r²SCAN run on TiMo2NiP4 (space group P-3m1) finished: reflectivity (450 nm) = 51 %, reflectivity (550 nm) = 49 %, reflectivity (633 nm) = 46 %, reflectivity (650 nm) = 46 %
r²SCAN run on PbBe₂(PO₄)₂ (space group No. 14) finished: stiffness matrix element C44 = 52.8 GPa, stiffness matrix element C55 = 48.5 GPa, stiffness matrix element C66 = 57.3 GPa, stiffness matrix element C15 = -2.8 GPa, stiffness matrix element C25 = -3.9 GPa, stiffness matrix element C35 = 5.3 GPa
r²SCAN run on NbCrRu (space group No. 38) finished: enthalpy of formation = -0.04 eV per atom
r²SCAN run on Sc2HfAs2 (space group P4/mbm) finished: real dielectric function ε1(633 nm) = 6.6, imaginary part of the dielectric function at 633 nm = 16
r2SCAN+U run on chromium(III) fluoride (CrF₃) (space group No. 227) finished: bulk modulus B0 = 63 GPa; vs lab value: CrF3 (R-3c): bulk modulus 29.2 GPa
r²SCAN run on Hf₃Zr₂In (space group No. 65) (remark: metallic, and in good metals electrons carry most of the heat) finished: B/G = 2.27, longitudinal sound velocity = 3.96 km s⁻¹, shear wave velocity = 2.09 km s⁻¹, Debye velocity = 2.33 km s⁻¹, ΘD = 247 K, theoretical minimum κL = 0.57 W/m·K
r²SCAN run on LaAm₄O(BO₃)₃ (space group No. 8) finished: net magnetic moment μ = 1.56 μB per atom
r2SCAN+rVV10 run on C₈H₁₉ClGaN (space group No. 2) finished: shortest H–C distance = 1.09 angstrom, shortest N–C distance = 1.49 angstrom, dNN(C–C) = 1.52 angstrom, shortest Ga–C distance = 1.99 angstrom, shortest Ga–Cl distance = 2.23 angstrom
r2SCAN+rVV10 run on AgGaP₂S₆ (space group No. 61) finished: shortest P–S distance = 1.97 angstrom, shortest Ga–S distance = 2.27 angstrom, shortest Ag–S distance = 2.49 angstrom
r²SCAN run on LiCrUSe₄ (space group No. 74) finished: occupied Se 4p band center relative to the Fermi level = -3.03 eV
HSE06 run on Ca₂MnO₃ (space group No. 139) finished: magnitude of the largest Mn magnetic moment within atomic spheres = 4.29 Bohr magnetons
r2SCAN+rVV10 run on NaBiIn2Cl6 (space group P21/c) finished: n(Bi 6s) per atom summed over filled states = 2.0, mean energy of the filled bismuth 6s states measured from the valence band edge = -9.64 eV, n(Bi 6p) per atom summed over filled states = 1.8, n(In 5s) per atom summed over filled states = 2.0, mean energy of the filled indium 5s states measured from the valence band edge = -1.82 eV, n(In 5p) per atom summed over filled states = 0.7
r²SCAN run on Y₅SnGe₂ (space group No. 140) finished: mean Bader basin volume V_Bader of Y = 19.2 Å3, mean Bader basin volume V_Bader of Sn = 46.3 Å3, mean Bader basin volume V_Bader of Ge = 33.2 Å3
r²SCAN run on LiTlCaF₆ (space group No. 102) finished: EFG Vzz (Li) = -0.033 ×10²¹ V/m², electric field gradient asymmetry η at the lithium nucleus = 0.81, size of the Li NMR quadrupolar coupling CQ = 0.032 MHz, highest NQR transition frequency for Li = 0.017 MHz, EFG Vzz (Tl) = 10.8 ×10²¹ V/m², electric field gradient asymmetry η at the thallium nucleus = 0.65
HSE06 run on MnH₂CPO₆ (space group No. 12) finished: calculated minimum vertical gap between the valence and conduction bands = 4.54 eV
r²SCAN run on SrPt₂InSn (space group No. 129) finished: reflectance dip wavelength = 620 nm, reflectivity at the dip wavelength = 57 %